Within PBEsol, monoclinic In2N4ScY (C2/m) (+2.4% biaxial strain parallel to (001)) is found to have a strain-induced change in total energy of 12.76 meV/atom and a ⟨σ_∥⟩ (tension positive) of 6.261 GPa. Within PBEsol, In3Al2P2Sb3 (R3m) (+3% biaxial strain in the (0001) plane) is found to have a strain-induced change in total energy of 17.11 meV/atom and a ⟨σ_∥⟩ (tension positive) of 3.065 GPa. cubic CoFeRhSi (F-43m) (+1% uniaxial deformation along [001]) was studied in MACE-MPA-0 (machine-learned potential), where its strain-induced change in total energy equals 0.290 meV/atom and its uniaxial tensile stress (negative in compression) equals 0.730 GPa. K2Li2PtO4 (C2/m) (+1% uniaxial strain along [001], other dimensions held) was studied in PBEsol, where its strain-induced change in total energy equals 0.440 meV/atom and its uniaxial tensile stress (negative in compression) equals 1.171 GPa. Within PBEsol, tetragonal Cd3Hg2Se5 (I-4m2) (+2% strain along the [100] axis, no transverse cell relaxation) is found to have a strain-induced change in total energy of 2.667 meV/atom and a uniaxial tensile stress (negative in compression) of 1.496 GPa. Within CHGNet 0.3.0 (machine-learned potential), tetragonal AlB3N4 (P-4m2) (+3.6% biaxial strain parallel to (001)) is found to have a strain-induced change in total energy of 22.58 meV/atom and a ⟨σ_∥⟩ (tension positive) of 14.21 GPa. orthorhombic germanium ditelluride (Pbcn) (shear strain of +4.5% between the [100] and [001] directions) was studied in PBEsol, where its strain-induced change in total energy equals 3.925 meV/atom and its shear stress equals 0.995 GPa. monoclinic BeMg3S2SeTe (Cm) (+0.8% uniaxial deformation along [010]) was studied in PET-OMat-S+D3(BJ) (machine-learned potential), where its strain-induced change in total energy equals 0.261 meV/atom and its uniaxial tensile stress (negative in compression) equals 0.454 GPa. tetragonal CrLu2O6 (I-42m) (shear strain of +4.5% between the [110] and [001] directions) was studied in PET-MAD-S 1.6 (machine-learned potential), where its strain-induced change in total energy equals 1.139 meV/atom and its shear stress equals 0.585 GPa. tetragonal GeO4Ti (I-4m2) (-2% biaxial strain parallel to (001)) was studied in PBEsol, where its strain-induced change in total energy equals 8.535 meV/atom and its ⟨σ_∥⟩ (tension positive) equals -6.156 GPa. zinc-blende AlAs (F-43m) (+2% biaxial strain in the (111) plane, other dimensions held) was studied in MACE-MPA-0+D3(BJ) (machine-learned potential), where its strain-induced change in total energy equals 11.78 meV/atom and its ⟨σ_∥⟩ (tension positive) equals 3.961 GPa. Within PBEsol, magnesia (shear strain of +1.5% between the [001] and [110] directions) is found to have a strain-induced change in total energy of 0.949 meV/atom and a shear stress of 2.167 GPa. Within rigid-ion Morse (force field), trigonal O9Sr3Ti2Zr (P-3m1) (+1.2% biaxial strain parallel to (0001)) is found to have a strain-induced change in total energy of 3.809 meV/atom and a ⟨σ_∥⟩ (tension positive) of 3.906 GPa. Within r2SCAN, tetragonal lithium orthoniobate (I4/mmm) (-1.5% biaxial strain parallel to (110)) is found to have a strain-induced change in total energy of 3.181 meV/atom and a ⟨σ_∥⟩ (tension positive) of -3.884 GPa. GaAl2BP4 (P3m1) (+1.5% biaxial strain in the (0001) plane, other dimensions held) was studied in SevenNet-0+D3(BJ) (machine-learned potential), where its strain-induced change in total energy equals 4.929 meV/atom and its ⟨σ_∥⟩ (tension positive) equals 2.874 GPa. ZnMoO4 (P2/c) (+3% uniaxial strain along [001]) was studied in PBEsol, where its strain-induced change in total energy equals 5.549 meV/atom and its uniaxial tensile stress (negative in compression) equals 5.515 GPa.